Calculated properties

Q: What does r2SCAN with HSE06 band edges give for Ga_In in ordered CuIn0.5Ga0.5S2 (No. 82) (in the growth limit that most favours this defect)?
A: The charge-state 0 formation energy (E_F at the VB maximum) is 0.06 eV.